DFT results

[r2SCAN meta-GGA] amorphous InGaZnO4 of low density (5.53 g/cm³), O atom (bonded to 3 In and 1 Zn; 3.06 Å from the defect) at an O vacancy holding one H (charge -1; as H on metal; the missing O was bonded to 1 In, 1 Ga and 1 Zn; nearest metals Zn at 1.8 Å, In at 2.4 Å, Ga at 2.8 Å, In at 2.9 Å and Zn at 3.0 Å) (remark: not checked against measurements; a learned potential made the glass; metals trap two of the electrons, and in HSE06 such forms are almost never as stable as charge +1; includes a lasting rearrangement of the glass; without the cell's charged background, about 0.2 eV higher per unit of positive charge; with the core hole its sign may differ): initial-state O 1s core-level binding energy shift relative to the O average in the defect-free film = -0.18 eV, initial-state O 1s core-level binding energy shift relative to the same atom in the defect-free structure = 0.08 eV